Q: What does ωB97M-V//r2SCAN+rVV10 give for the reaction C4H11O3Si* + H* → Si(nBu)(OH)3 at a full inhibitor layer of butyltrihydroxysilane (bound by Si(nBu)(OH)3 + H* → SiC4H11O2* + H2O; 2.8 per nm²) on a-SiO2 (4.1 OH/nm²) (cell footprint 1.45 nm²) (remark: r2SCAN+rVV10 missed its lab check on layers' densities and losses; a higher saddle may lie on the way; one patch of a glass that a learned potential made; the saddle covers only part of the step; the slab has a lower form)?
A: The activation energy is 1.78 eV.

Task: estimate the r2SCAN+rVV10 result for the etch step F2(g) → F (on a further Si and a further Si) + F (on a further Si), with the surface's Si-Si parted (the first reaction of F2 near the Si-Si back bond of (*Si)SiF3; once the site has reacted with 2 F2; Ge in place of one of the site's Si neighbours) on Si(100)-(2×1) passivated with one F per dimer atom (two per dimer) (simulation cell with a 1.18 nm² cross-section parallel to the surface) (remark: this method missed its lab check on barriers; another bond may react more easily; the saddle may be that of another motion).
Answer: intrinsic barrier from the adsorbed state 0.03 eV, transition state energy with respect to the separated reactants -0.13 eV and maximum energy climb along the reaction path, from any state to a later one 0.03 eV